Calculated properties

Crystal; Symmetry; Method; Result
TiNbTe4; P2/m; r2SCAN+rVV10; "interband ε2 (0.5 eV) 33; interband ε2 (0.75 eV) 22; interband ε2 (1 eV) 18; interband ε2 (1.25 eV) 14; interband ε2 (1.5 eV) 12; interband ε2 (2 eV) 6.7"
LaNiPdGe2; P4/nmm; DFT (r2SCAN); "interband ε2 (0.5 eV) 64; interband ε2 (0.75 eV) 43; interband ε2 (1 eV) 28; interband ε2 (1.25 eV) 24; interband ε2 (1.5 eV) 16; interband ε2 (2 eV) 13"
BaMg2Al2; I4/mmm; DFT (r2SCAN); "interband ε2 (3 eV) 15; interband ε2 (5 eV) 2.8"
Sr₂MnCrO₆; #123; r2SCAN+U; "interband ε2 (0.5 eV) 0.35; interband ε2 (0.75 eV) 3.5; interband ε2 (1 eV) 3.2; interband ε2 (1.25 eV) 1.8; interband ε2 (1.5 eV) 1.9; interband ε2 (2 eV) 2.8"